DFT results

| compound | space group | system | method | remark | result |
|---|---|---|---|---|---|
| Hf2S | P63/mmc | - | LDA | - | DOS within ~0.4 eV of EF 0.481 states/eV per atom |
| L12 Fe3Ge | - | Si_Ge center, with 12.5% silicon | PBEsol | - | DOS within ~0.4 eV of EF 0.937 states/eV per atom; DOS spin polarization near EF -51.51 %; total spin moment per cell 49.89 μ_B; maximum local spin moment 2.096 μ_B |
| AlSCl | - | neutral Cl-on-S antisite in a sheet, 36-atom cell | LDA | doubtful | E_vac − EF 4.23 eV |
| intermetallic Sr2Zn3Ga5 | P-4m2 | neutral Vac_Zn center (4-fold site), 30-atom supercell, elemental reference states | HSE06 | doubtful: it includes the strain energy of another functional's geometry | ΔEf 0.90 eV |
| C15 TaV2 | Fd-3m | Mn_V center, 1 of 16 replaced | WC | - | DOS within ~0.4 eV of EF 1.192 states/eV per atom |
| InGaTe (indium gallium telluride) | P3m1 | (11-20) slab, t_film = 6.2 Å | r2SCAN | - | average distance from each atom to its closest neighbor 2.843 Å; separation of the film's two opposite outermost atomic planes 4.314 Å; shortest nearest-neighbor distance 2.746 Å |
| intermetallic MnFe4CoNi2 | P2/m | neutral Mn_Co center, calculated in a cell of 32 atoms | r2SCAN | - | DOS within ~0.4 eV of EF 0.852 states/eV per atom; DOS spin polarization near EF -49.95 %; total spin moment per cell 68.77 μ_B; maximum local spin moment 3.209 μ_B |
| intermetallic AuAl (101) surface | P4/nmm | t_film = 8.8 Å | LDA | doubtful: it includes the strain energy of another functional's geometry | surface formation energy 1.35 J/m2 |
| MgCd3STe3 (11-20) surface | P3m1 | t_film = 11.1 Å | HSE06 | - | calculated lowest direct band-gap energy E_dir 2.361 eV |
| intermetallic Au2Pd3Sn2 (001) surface | C2/m | t_film = 19.6 Å | OFR2 | - | DOS within ~0.2 eV of EF 0.400 states/eV per atom |
| intermetallic CrRu3 (100) surface | Imm2 | t_film = 4.0 Å | r2SCAN | - | average distance from each atom to its closest neighbor 2.407 Å |
| Pb6Sn2Te5S3 | Cm | - | PET-MAD-S 1.6 (machine-learned potential) | doubtful: the cell and its end members may not have kept one structure | mixing enthalpy with respect to R-3m Pb3SnS4 and R-3m Pb3SnTe4 38.20 meV per atom |
| ZrVN2 (zirconium vanadium nitride) | P3m1 | Nb_Zr center (site 1 of 3), with 16.7% niobium | WC | - | DOS within ~0.4 eV of EF 0.643 states/eV per atom |
| intermetallic Pt5Ni | Pm | - | PBEsol | - | DOS within ~0.4 eV of EF 1.607 states/eV per atom; DOS spin polarization near EF -22.08 %; VRH shear modulus G 64.10 GPa; isotropic Young's modulus in the Voigt–Reuss–Hill (VRH) scheme 178.1 GPa; maximum local spin moment 0.847 μ_B; ν (Hill average) 0.389 |
| Ti2SbTe2 | R-3m | two-dimensional (2D) nanosheet, number of layers: 1 | LDA | doubtful: it includes the strain energy of another functional's geometry | ΔEf -0.56 eV per atom |
| AcOH | F-43m | N_O center, 1 of 8 replaced | r2SCAN | - | calculated width of the largest electronic gap close to EF 3.034 eV; calculated energy separation between the highest filled and lowest empty states 0.000 eV |